First-principles data

We ran r²SCAN+rVV10 on pyridine adsorbed on bare α-MoO3(010) (coverage 0.77 per nm², intact) and found that its shortest nonbonded distance from H of the adsorbed species to O of the substrate surface is 2.56 Å. When the gas-phase oxidative addition of CH3CH2I to Co(CO)2(NO) to form Co(C2H5)I(CO)2(NO) is calculated with ωB97X-D3(BJ) (remark: spin-contaminated; the path may end in a higher isomer of the product), the C–I distance in the product (broken bond) is 4.57 Å, the product Mayer bond order for the broken carbon–iodine bond is 0.05, the distance between the newly bonded Co and C atoms in the product is 2.01 Å, the product Mayer bond order for the newly created Co–C bond is 0.92, the distance between the newly bonded Co and I atoms in the product is 2.56 Å and the product Mayer bond order for the newly created Co–I bond is 0.86. We ran RPBE on an ordered alloy with Ga on 1 of 8 Al sites in AlN (space group P63mc) (wurtzite structure, neutral Al7GaN8 cell of symmetry P3m1, in tension along [0001], other stresses relaxed) and found that its true tensile stress at 15% strain is 33.9 GPa and its true tensile stress at 15.6% strain is 33.6 GPa. We ran DFT (r2SCAN) on near-interfacial V_O defect with one S atom added, a-SiO2 on a-InGaZnO4, model #2 (z = 0.5 Å into amorphous InGaZnO4, with z = 0 at interface 2) (remark: one site in one model; shallow levels aren't counted) and found that its q for E_VBM ≤ EF ≤ E_CBM in a-InGaZnO4 is 0.00 e. When the gas-phase ion-pair formation e⁻ + TaCl5(AsH3) → TaCl4(AsH3)⁺ + Cl⁻ + e⁻ is calculated with r²SCAN-D4//ωB97X-D3(BJ) (remark: not checked against measurements), the thermodynamic threshold (T = 0 K) is 6.91 eV. We ran DFT (r2SCAN) on the symmetric tilt boundary of a Σ5 (210)[001] fcc Cu bicrystal and found that its minimum Cu-Cu distance is 2.27 Å. When tetrakis(dimethylamido)hafnium adsorbed on a full inhibitor layer of CF3COOH (bound by CF3COOH → C2O2F3* + ½ H2; 6.3 per nm²), less one molecule per cell, on clean ruthenium (0001) surface (1.57 nm² surface unit cell) is calculated with transition-state theory on optB88-vdW//r²SCAN+rVV10 (remark: not checked against measurements; the adsorbed precursor is ionized, so this holds only at about one per cell; with estimated vibrations), the Arrhenius Ea for molecular desorption at 250 °C is 1.00 eV, the 150 °C rate constant for desorption as the intact molecule, as log10(k/s⁻¹) is 7.2, the 250 °C rate constant for desorption as the intact molecule, as log10(k/s⁻¹) is 9.5 and the 350 °C rate constant for desorption as the intact molecule, as log10(k/s⁻¹) is 11.0. We ran B3LYP-D4/C-PCM on the aqueous oxidation of the Ge-H bond of GeH(SiH3)(OH)-H (a cluster model of SiGe) by peracetic acid (3 further explicit waters, etchant at 1 mol/L, one-step oxidation) (remark: this method missed its lab check; B3LYP-D4 and ωB97M-V disagree, so the saddle may be misplaced; ωB97M-V's barriers for Ge and SiGe are far above those from measured etch rates) and found that its increase in Gibbs energy at 25 °C across the pair of points setting the barrier in ωB97M-V is 79.1 kJ/mol. When an I atom (bonded to Sn; one of 4 alike) of gaseous tin tetraiodide (SnI4) (single molecule in vacuum) is calculated with r²SCAN on r²SCAN+rVV10 geometries, the initial-state Bader charge of I (no core hole) is -0.32 e and the I Bader charge (core-hole state, incl. hole charge) is 0.23 e. When one K atom on free-standing monolayer 1H-WSe2 with O in place of one Se of the upper face is calculated with r²SCAN+rVV10 (remark: this method missed its lab check), the E_ads at the most favorable site, referenced to the isolated atom, positive for binding is 1.79 eV, the saddle-point energy for passing through, measured from the free-atom limit is 6.29 eV, the lowest-energy-site energy with respect to bulk potassium is -0.87 eV, the transition-state energy for passing through the sheet, relative to bulk K is 7.21 eV, the energy of the lowest-energy site referenced to the adatom on the pristine sheet is -0.57 eV and the energy at the through-sheet saddle point with respect to an adatom on the defect-free sheet is 7.51 eV. When SiH2Cl(ads) → SiH2(ads) + Cl(ads) on Si-terminated Mo5Si3(110) is calculated with r²SCAN+rVV10//rev-vdW-DF2 (remark: not checked against measurements), the energy of reaction with all species adsorbed separately is -0.10 eV. We ran B2GP-PLYP-D3(BJ)//ωB97X-D3(BJ) on gaseous AlMe2 (name: dimethylaluminium) and found that its adiabatic ionization energy is 6.10 eV. When an isolated neutral Ge–Cd atom pair (ΔE = E_pair − ΣE_atom, lowest electronic state identified) is calculated with scalar-relativistic r²SCAN (remark: not checked against measurements; the basis may hold a barely bound electron too tightly), the interatomic potential energy U(r) at r = 0.35 Å is 6329.1 eV. We ran harmonic transition-state theory on RPBE//rev-vdW-DF2 on the dissociation of adsorbed NH into adsorbed H and N on the Hf/N-terminated HfN(100) surface (remark: the program warned about an electronic state) and found that its log10(k1/s⁻¹), forward step, T = 200 °C is -10.6, its log10(k1/s⁻¹), forward step, T = 300 °C is -6.6, its log10(k1/s⁻¹), forward step, T = 400 °C is -3.7 and its log₁₀(k_−1/s⁻¹), reverse step, per site with θ = 1 for each reacting adsorbate, T = 300 °C is 2.2. When a Cl atom (bonded to Al and 2 Ru of the surface) of reacted TaCl5 (split into Cl4Ta (on Al and Ru) and Cl (on Al and Ru)) on clean RuAl(110) surface (at a coverage of 1.00/nm²) is calculated with r²SCAN+rVV10 (remark: other products may be lower), the length of the Cl-Al bond to the substrate is 2.42 Å, the smallest r(Cl–Ru) to a substrate atom is 2.46 Å, the largest Cl(adsorbate)–Ru(surface) bond distance is 2.48 Å and the height above the topmost non-hydrogen atom of the adsorbate-free surface is 1.9 Å. We ran PBEsol on r²SCAN geometries on the model's 3 Mo atoms bonded to eight Mo and two O in the electrode in a stack of Mo(110)/a-Al2O3/Mo(110) stack with 6.2 extra O atoms per nm² (remark: atoms' shifts narrowly missed their lab check; one small model of the interface; the stack has a lower, rebuilt form) and found that its initial-state ⟨ΔEB⟩ of Mo 3d referenced to the mean line inside the electrode is 0.28 eV, its lowest Mo 3d binding energy shift in the initial-state approximation, relative to the average binding energy in the electrode interior is 0.22 eV and its maximum initial-state Mo 3d core-level shift relative to the mean line inside the electrode is 0.32 eV. We ran rev-vdW-DF2//r²SCAN+rVV10 on the reaction H2O(g) → OH* + H* (dissociative adsorption) at the two atoms of one dimer (bare Si and bare Si) on clean Si(001)-2×1 (2.36 nm² cell) (remark: not checked against measurements) and found that its ΔE_ads before reaction (negative if bound) is -0.79 eV and its reaction energy with the separated reactants as the zero of energy, to the product is -2.41 eV. When LaSi2 (space group I4_1/amd) (0.2 at.% Si-rich) is calculated with RPBE + transition-state theory with r²SCAN vibrations (remark: the same calculation in r2SCAN missed its lab check on diffusion in compounds; leaves out a mechanism that could be faster; a lower path may exist), the activation energy for net-transport (non-tracer) diffusion of Si in the basal plane at 300 °C is 1.52 eV, the lg(D⊥c/(cm²/s)) of Si, net-transport non-tracer diffusivity, T = 100 °C is -21.2, the lg(D⊥c/(cm²/s)) of Si, net-transport non-tracer diffusivity, T = 300 °C is -14.1 and the lg(D⊥c/(cm²/s)) of Si, net-transport non-tracer diffusivity, T = 400 °C is -12.1. When the splitting of a free ReF2 molecule into neutral ReF and F fragments is calculated with B2GP-PLYP-D3(BJ)//ωB97X-D3(BJ) (remark: not checked against measurements; a ground state's spin is unsure), the bond dissociation energy at 0 K is 5.29 eV. When the etch step CHF3(g) → CHF2 (on 2 Co) + F (on 3 Co) (CHF3 breaking its C-F bond) on clean (0001) surface of cobalt (surface unit cell of 0.84 nm²) is calculated with transition-state theory on rev-vdW-DF2//r²SCAN+rVV10 (remark: not checked against measurements), the log10(rate/s⁻¹) per free site, from the gas at 1 Torr and 25 °C is -17.8, the log10(rate/s⁻¹) per free site, from the gas at 1 Torr and 250 °C is -8.7, the log10(rate/s⁻¹) per free site, from the gas at 1 Torr and 600 °C is -3.6, the log10 k (k in s⁻¹) at 25 °C, starting from the adsorbed state is -9.8 and the log10 k (k in s⁻¹) at 250 °C, starting from the adsorbed state is -0.1. When Ni single atom on defective free-standing 1H-MoSe2 monolayer with a seven-atom vacancy (1 Mo + its 6 Se neighbours) (at the relaxed adatom position) is calculated with r²SCAN+rVV10 (remark: this method missed its lab check), the atom-to-midplane distance of the sheet is 0.28 Å. We ran CCSD(T)//ωB97X-D3(BJ) on the gas-phase dissociative electron attachment e⁻ + Si(iPr)Cl3 → SiCl3 + iPr⁻ (remark: not checked against measurements) and found that its thermodynamic threshold (T = 0 K) is 4.03 eV. When the complex formed by a fluorine atom occupying an oxygen lattice site and a hafnium atom occupying a silicon lattice site in α-quartz SiO2 (space group P3_221) (charge -1, atom: O with 1 Si at 1.60 Å and 1 Hf at 1.95 Å, 1.9 Å from the defect) is calculated with PBEsol ΔSCF on r²SCAN geometries (remark: such values missed their lab check), the change in oxygen 1s binding energy from its perfect-crystal value is -2.03 eV. We ran rev-vdW-DF2//r²SCAN+rVV10 on the ligand transfer O* + Hacac → O-H* + acac*, which hands acac to a top Ti atom (originally bonded to 5 O) on bare anatase TiO2(101) (1.55 nm² cell) (remark: not checked against measurements; a lower path may exist) and found that its Ea from the adsorbed state is 0.36 eV, its transition-state energy relative to the separated reactants is -0.72 eV, its activation energy of the reverse reaction is 0.47 eV and its overall energy barrier (largest energy rise from any state to any later state) is 0.36 eV. When the reaction Rh(cyclo[CH2CHCHCHCHCH])(MeCp)* → Rh(MeCp)* + cyclo[CH2CHCHCHCHCH]* on Rh(111) is calculated with rev-vdW-DF2 (remark: this method puts whole depositions too far uphill), the energy of reaction with all species adsorbed separately is -0.40 eV. We ran r²SCAN+rVV10 on hydroxylated β-Ga2O3(010), with 5.8 terminal OH and 5.8 bridging OH per nm², after replacing 0.7 OH per nm² by Br (1.37 nm² cell) (remark: from a provisional projection) and found that its average Br–Ga ICOHP of added Br bonded to 1 Ga is -5.58 eV and its mean ICOBI per Br–Ga bond, added Br with 1 Ga neighbors is 0.77. We ran r²SCAN+rVV10 on OH adsorbed on chlorinated monoclinic HfO2(-111), with 2.3 terminal Cl and 6.9 bridging Cl per nm² (coverage 0.76 per nm², intact) (remark: a bond of the surface opens) and found that its deformation energy of the surface is 4.85 eV, its E_def(adsorbate) is 0.01 eV, its interaction energy of the deformed adsorbate and surface is -6.89 eV, its change in nonlocal dispersion energy on adsorption is -0.13 eV, its change in zero-point energy upon adsorption is 0.15 eV and its highest harmonic vibrational frequency of the adsorbate is 3283 cm⁻¹. We ran r²SCAN-D4//PBE0-D3(BJ) on the gas-phase reaction BMe3(OH2) → BMe3 + H2O (remark: this method missed its lab check) and found that its bond dissociation enthalpy, ΔH_298 is 9.1 kJ/mol. When bis(ethylcyclopentadienyl)ruthenium adsorbed on a full inhibitor layer of trimethoxy(propyl)silane (bound by Si(nPr)(OMe)3 → SiC5H13O2* + CH3O*; 1.7 per nm²) on clean TiN(100) surface (1.78 nm² surface unit cell) is calculated with r²SCAN+rVV10 (remark: its electronic state is in doubt), the shortest intermolecular H···H contact (molecule to inhibitor) is 2.15 Å, the z-position of the precursor Ru relative to the top heavy atom of the undisturbed layer is 3.3 Å and the net Bader charge of the adsorbed molecule is 0.01 e. We ran DFT (r2SCAN) on an O atom (bonded to 2 In and 2 Ga; to 1 In and 2 Ga without the defect; 3.84 Å from the defect) at interstitial H (charge -1; as a hydroxyl; nearest metals In at 2.5 Å, In at 2.7 Å, Zn at 2.8 Å, Zn at 2.8 Å and In at 2.9 Å) in amorphous oxide with a metal composition of In:Ga:Zn = 2:1:1 (remark: such values missed their lab check; a learned potential made the glass; the structure isn't a minimum in HSE06; metals trap two of the electrons, and in HSE06 such forms are almost never as stable as charge +1; includes a lasting rearrangement of the glass) and found that its C_Q(¹⁷O) is 2.53 MHz and its quadrupolar asymmetry parameter ηQ is 0.64. We ran r²SCAN on HSE06 geometries on the complex formed by a vacancy on the oxygen sublattice and hydrogen at an interstitial site in alpha-quartz GeO2 (charge 0, spin 1/2, about C1 symmetry, nucleus: O with 2 Ge at 1.72 to 1.81 Å, 1.81 Å from the atom with the most spin) (remark: this charge is never the stable one) and found that its ¹⁷O NQCC is -6.69 MHz and its Voronoi atomic spin population ρ is 0.065 electrons. When N adsorbed on clean Ir(111), coverage 15.7 nm⁻² (surface unit cell of 0.76 nm²) is calculated with r²SCAN+rVV10 (remark: a rebuilt layer, which a real surface needn't reach), the mean net atomic charge (Bader) of added N with 3 Ir neighbours is -0.76 e and the ⟨d(N–Ir)⟩ for added N bonded to 3 Ir is 1.940 Å.